At the DFT-r2SCAN level, ZrMnSb (zirconium manganese antimonide) (P4/nmm, tetragonal) shows a density of 7.811 g/cm³, a mean distance to the nearest neighbour of 2.656 Å, a lattice constant a of 4.238 Å, a lattice constant c of 6.342 Å and a mean distance from the Zr site to its 4 nearest neighbours of 2.719 Å.

At the DFT (LDA) level, the Cu-Sn compound Cu6Sn (R-3m, rhombohedral) (+2.25% equibiaxial strain in (10-10), other strain components zero) shows a density of states within about 0.2 eV of the Fermi level of 0.298 states/eV per atom.